LiZrPtGa (#216) / MACE-MPA-0 (machine-learned potential) / min. optical phonon freq. at Γ (imag. as negative): 147.5 1/cm